First-principles data

Formula, Space group, System, Theory, Remark, Result
hafnium oxide phosphate, Cmce, at a temperature of 300 K, r2SCAN meta-GGA, -, phonon frequency at 50% of cumulative κ_lat (grain size 100 nm) 77 cm^-1; phonon frequency at 90% of cumulative κ_lat (grain size 100 nm) 236 cm^-1
K2Hf2O5, Pnna, -, r2SCAN meta-GGA, -, one-dimensional rms displacement of K atoms at 0 K 0.063 Å; one-dimensional rms displacement of Hf atoms at 0 K 0.029 Å; one-dimensional rms displacement of O atoms at 0 K 0.057 Å
MgZnMoO4, Imma, -, HSE06 hybrid DFT, -, ion-clamped dielectric constant 4.50; refr. index 2.12; birefringence δ 0.361; reflectivity below the band gap 0.129; electronic polarizability 10.0 Å³ per formula unit
β-vanadyl sulfate, Pnma, -, r2SCAN+U, -, mean on-site force constant Φ_ii of V 477 N/m; mean on-site force constant Φ_ii of S 1214 N/m; mean on-site force constant Φ_ii of O 362 N/m
FeMo3S4, P-1, -, r2SCAN meta-GGA, -, vib. free energy (50 K) 46 meV/atom; vib. free energy (100 K) 44 meV/atom; vib. free energy (200 K) 32 meV/atom; vib. free energy (298 K) 11 meV/atom; vib. free energy (600 K) -94 meV/atom; vib. free energy (1000 K) -291 meV/atom
CaBe(PO4)F, P2_1/c, at a temperature of 600 K, r2SCAN meta-GGA, -, lattice thermal conductivity κ_L in the a direction 1.7 W/mK; LTC along the b-axis 2.7 W/mK; phonon thermal conductivity parallel to c 2.8 W/mK
PbZrO4, I4_1md, -, r2SCAN meta-GGA, -, ΔE_f -2.29 eV per atom
BaSr2O3, Immm, p-type conduction, HSE06 with spin–orbit coupling, -, Seebeck coefficient at 900 K and a carrier concentration of 1e+18 cm⁻³ 782 μV/K; Seebeck coefficient at 900 K and a carrier concentration of 1e+19 cm⁻³ 583 μV/K; Seebeck coefficient at 900 K and a carrier concentration of 1e+20 cm⁻³ 384 μV/K; Seebeck coefficient at 900 K and a carrier concentration of 1e+21 cm⁻³ 180 μV/K
HoPtAs, P63/mmc, -, r2SCAN meta-GGA, -, relative increase in electrical resistivity with temperature at 300 K 0.35 % per K; ρ(77 K) 9.4 μΩ-cm; 8 nm wire resistivity at 300 K along the best of three axes 51 μΩ-cm; 300 K current-weighted mean free path of conduction electrons 8.7 nm; τ_Drude (300 K) 11 fs; electronic thermal conductivity κ_e at 300 K estimated using the Wiedemann-Franz law 16 W/mK
BaVAs2O8, P2_1/c, at a temperature of 300 K, r2SCAN+U, -, κ_lat 1.1 W/mK; isotopically pure κ_ph 1.1 W/mK; κ_ph with boundary scattering for 100 nm grains 0.99 W/mK; thermal diffusivity of the lattice 0.51 mm²/s; volumetric heat capacity at constant volume 2.13 MJ/(m³ K); heat-capacity-weighted phonon–phonon linewidth in per cent of frequency 3.0
Mg2InCr3S8, R-3m, at a temperature of 300 K, r2SCAN meta-GGA, -, median phonon mean free path for heat conduction 130 nm; median group velocity of heat-carrying phonons 3.0 km s⁻¹; median relaxation time τ of the heat carriers 43 ps
Er3BeCrS7, P63, -, r2SCAN meta-GGA, -, linear strain along a (%) per 1% increase in volume 0.40; relative change in cell parameter c (%) for a relative volume change of 1% 0.20
Ba3Hf2O7, I4/mmm, at 300 K, r2SCAN meta-GGA, -, frequency at which the normalised accumulated lattice thermal conductivity reaches 50% 61 cm^-1; frequency at which the normalised accumulated lattice thermal conductivity reaches 90% 297 cm^-1
brannerite-type MgV2O6, C2/m, at 300 K, r2SCAN+rVV10, -, "median phonon group velocity (heat-carrying modes, κ_max direction) 2.9 km s⁻¹; median phonon lifetime (heat-carrying modes, κ_max direction) 2.6 ps"
Sc2Rh5SiB2, P4/mbm, p-type conduction, r2SCAN with spin–orbit coupling, "The undoped crystal's own electrons and holes change the coefficient by 10 μV/K or more up to 10²¹ per cm³ at 300 K, up to 10²¹ at 600 K and up to 10²¹ at 900 K, and the second set's often at heavier doping and lower temperature too. Those values, of which some even have their sign reversed, hang on the overlap, and on giving electrons and holes the same relaxation time. r2SCAN can close a real gap. HSE06 gives these bands no gap", Seebeck coefficient at 600 K and a carrier concentration of 1e+18 cm⁻³ -22 μV/K; Seebeck coefficient at 600 K and a carrier concentration of 1e+19 cm⁻³ -22 μV/K; Seebeck coefficient at 600 K and a carrier concentration of 1e+20 cm⁻³ -23 μV/K; Seebeck coefficient at 600 K and a carrier concentration of 1e+21 cm⁻³ -29 μV/K
C6H16O4SSn, P-1, holes, r2SCAN with spin–orbit coupling, "The holes are so heavy that they may hop rather than move in bands, which the calculation assumes", highest power factor normalised by the relaxation time at 300 K 4.7 ×10¹⁰ W/(m K² s); highest power factor normalised by the relaxation time at 600 K 5.8 ×10¹⁰ W/(m K² s); highest power factor normalised by the relaxation time at 900 K 5.9 ×10¹⁰ W/(m K² s)